r2SCAN+rVV10 predicts that ordered AlAs0.25P0.75 (P63mc) has a shear modulus G of 48 GPa and an E of 122 GPa.
a learned potential (on structures that it relaxed and DFT didn't) predicts that Na2Li2ZnTeO6 (Fddd) (ion: O, by: vacancy, directions: 1) has an O vacancy migration barrier along the lowest-energy path (machine-learning potential) of 2.55 eV.
G0W0 from r2SCAN (with r2SCAN's spin-orbit coupling added) predicts that In2GaN3 (Pna21) has a calculated min. direct gap (G0W0, incl. SOC) of 1.27 eV and a calculated minimum direct gap minus fundamental gap from G0W0 with spin-orbit coupling of 0.00 eV.
r2SCAN+rVV10 gives Mg5InBi4 (P-3m1) a mean atomic volume of 28.6 Å³ per atom.
HSE06 gives Ba2RuO3 (Immm) a calculated bandgap of 1.64 eV.
r2SCAN gives Cu3PaSe4 (P-43m) a mean atomic volume of 25.2 Å³ per atom.
r2SCAN predicts that ScTi2VO6 (R3) has a max. atomic moment of 1.93 μ_B, a magnetization of 0.00 T and an energy gain of the FM state over the most stable alternative spin configuration of -28 meV per magnetic atom.
r2SCAN+rVV10 predicts that AlB2 (P6/mmm) (face: (0 0 1)) has a mean surface energy of the equilibrium morphology of 1.71 J/m2, a largest {hkl} Wulff area fraction of 45 %, an ECS flatness of 1.46, an elongation of the Wulff shape of 1, a Wadell sphericity of the Wulff polyhedron of 0.93 and an E_f of a 5 nm nanoparticle of 0.063 eV atom⁻¹.
r2SCAN predicts that Ni6RuZn (P4/mmm) has a compression modulus of 204 GPa.
r2SCAN gives InAl(BO3)2 (R-3) a mean atomic volume of 9.1 Å³ per atom.
r2SCAN predicts that NiZn3(11-20) (P63/mmc) (spin-unpolarized) has a surface energy σ of 1.25 J/m2.
r2SCAN predicts that La3Ir3O11(111) (Pn-3) has a work function of 4.46 eV.